samarium silver oxide SmAgO2 [#166]; HSEsol; static dielectric constant: 10
Al5As3S3 [Pmm2]; HSEsol; static dielectric constant: 9
rock-salt strontium monoxide [#225]; r2SCAN0; static dielectric constant: 15 [measured: static permittivity = 13]
CaIn2O4 [Fd-3m]; r²SCAN; static dielectric constant: 9
HgSO4 [Pmn21]; r2SCANh; static dielectric constant: 11
MgBeTe2 [I-42d]; r2SCANh; static dielectric constant: 8
GaSr4ON3 [#61]; r²SCAN; static dielectric constant: 26
Fe3Li5Sb2O10 [#1]; r2SCAN+U, with HSE06's ε∞; static dielectric constant: 19
orthorhombic barium indium oxide; r2SCANh; static dielectric constant: 14
In2Ge2O7 [Fd-3m]; r2SCANh; static dielectric constant: 20
Sr2Ge3O8 [#12]; r2SCAN0; static dielectric constant: 10
Y2NiMnO6 [P21/c]; r2SCAN+U, with HSE06's ε∞; static dielectric constant: 17
CaKBO3 [#15]; r2SCAN0; static dielectric constant: 8
K2TeO3 [P-3]; r2SCANh; static dielectric constant: 6
Li3SbO4 [P2/c]; r2SCANh; static dielectric constant: 12
AgMg2AlTe4 [I-42m]; r2SCANh; static dielectric constant: 8